DFT results

[r2SCAN+U] olivine-type CaMnGeO4: mass density = 4.18 g/cm³, signed distance to the hull of all other phases (positive above) = 44 meV atom⁻¹
[r2SCAN+U] Ca3Mn2Si4O14 (C2/c, #15) (remark: the magnetic order is undecided): net magnetization = 0.35 μB/atom
[r2SCAN] cesium scandium telluride CsSc3Te4 (P-3m1, #164): mass density = 5.20 g/cm³, signed distance to the hull of all other phases (positive above) = 4 meV atom⁻¹, E_coh = 4.13 eV atom⁻¹, D(EF) = 0.35 per eV per atom
[r2SCAN] iridium beryllium silicide Ir3Be2Si (P-3m1, #164): net magnetization = 0.00 μB/atom